Simulation summary

crystal & symmetry & case & functional & remark & result & lab value \\
\hline
Mg$_{5}$ZnGa$_{6}$ & Immm, no. 71 & Al$_{\mathrm{Mg}}$ defect (site 1 of 3), on 1 of 15 sublattice sites & DFT-r2SCAN & - & lattice parameter a 4.202 Å; b 8.077 Å; c lattice constant 12.63 Å; mean distance between the dopant and its 12 nearest neighbours 2.901 Å; ΔV$_{atom}$/V$_{atom}$ -0.669 % & - \\
4H-SiC & - & As$_{\mathrm{C}}$ defect (site 2 of 2), on 1 of 36 sublattice sites & DFT-PBEsol & - & ΔE$_{sub}$ 3.9 eV & - \\
ZrV$_{2}$O$_{7}$ & Pa$\bar{3}$, no. 205 & H$_{\mathrm{O}}$ defect (next to 1 V), on 1 of 28 sublattice sites & DFT-PBEsol & doubtful: the moment doesn't fit the electron count, so bands are partly filled on this k-mesh & computed widest band gap in the vicinity of the Fermi level 2.453 eV; computed energy separation between the highest filled and lowest empty states 0.000 eV & undoped ZrV2O7 (Pa-3): optical gap 2.05 eV (ceramic, 298 K, UV-vis absorption) \\
Cs3CdBr5 & I4/mcm & - & B1WC & - & computed widest band gap in the vicinity of the Fermi level 4.264 eV; computed energy separation between the highest filled and lowest empty states 4.264 eV & - \\
BaCuBiAs & P4/nmm, no. 129 & - & DFT-HSE06 & - & computed E$_{gap}$ 0.0 eV & - \\
V$_{4}$Mo$_{5}$ (110) surface & I4/mmm, no. 139 & thickness t = 19.4 Å & HSEsol & - & density of electronic states g(E) within roughly 0.2 eV on either side of the Fermi level 0.565 states/eV per atom & - \\
UIr$_{3}$ (111) surface & Pm$\bar{3}$m, no. 221 & thickness t = 4.6 Å & DFT-HSE06 & doubtful: it includes the strain energy of another functional's geometry & γ$_{surf}$ 2.4 J/m^2 & - \\
Pd$_{6}$In$_{5}$Sn$_{3}$ & Cm, no. 8 & - & PET-OMAD-S (machine-learned potential) & - & B$_{0}$ 95 GPa & - \\